Experimentally, ZnMoO4 (P-1) has a formation enthalpy of -1139.7 kJ/mol. DFT-PBEsol gives orthorhombic zinc molybdenum oxide (ZnMoO4) in Cmcm, orthorhombic an energy of formation of -1.83 eV/atom.

DFT-PBEsol gives cubic Cr2Ti in Fd-3m, cubic (ε_[111] = +2.4%, uniaxial) (remark: doubtful: the k-mesh, or the interpolation on it, may be too coarse) a density of states within about 0.2 eV of the Fermi level of 0.552 states/eV per atom.